First-principles data

According to r2SCAN's bands fitted to HSE06's (with spin-orbit coupling), PdSeS (Pca21) (temperature: 900, bands: hse06, carriers: electrons, doping: 19) has a HSE06 band gap of the underlying bands, including spin–orbit coupling of 0.80 eV.

According to r2SCAN, Ti3NbC3N (Pm-3m, No. 221) has a formation enthalpy of -1.17 eV per atom.

At the r2SCAN+U level, langasite Ba3Fe3TaSi2O14 shows a calculated energy gap of 2.98 eV.

According to G0W0 with spin-orbit coupling, NaYCd2Te2Se2 (P-3m1, No. 164) has a calculated energy gap of 2.39 eV.

According to r2SCANh, CaMgTaN3 (Cc) has a net spin moment of 0.00 Bohr magnetons per atom.

According to r2SCAN, the (10-10) surface of La3MgSb5 (P63/mcm) has a WF of 3.84 eV.

According to r2SCAN+rVV10, HgZn2Se3 (Imm2) has a compression modulus of 63 GPa.

According to r2SCAN, MgZnIn4Ge2P8 (P-42m, No. 111) has a formation enthalpy of -0.34 eV per atom.

According to r2SCAN, Na3Co3Ge4O14 (Cm, No. 8) (temperature: 300) has a largest principal value of the r2SCAN BTE lattice thermal conductivity tensor at room temperature of 12.90 W m-1 K-1, a direction-averaged phonon thermal conductivity of the isotopically pure crystal at room temperature from the Boltzmann transport equation with r2SCAN of 8.75 W m-1 K-1, a four-phonon contribution to the total scattering rate of heat-carrying phonons at room temperature (BTE, r2SCAN) of 13.2 %, a Λ50 at room temperature (phonon BTE, r2SCAN) of 25.0 nm, a lattice contribution to the thermal conductivity along a at room temperature (Boltzmann transport, r2SCAN functional) of 11.23 W m-1 K-1 and a κL along b at room temperature (r2SCAN, phonon BTE) of 12.90 W m-1 K-1.

At the r2SCAN level, Nb3Mo2Tc3 (Pmmm, No. 47) shows a formation enthalpy of -0.28 eV per atom.

At the r2SCAN+U level, AcCuO2 (R-3m, No. 166) shows a cell volume per atom of 19.8 Å^3/atom.

At the r2SCAN level, the (10-1) surface of Sc3SiTe2 (C2/m) shows a WF of 3.67 eV.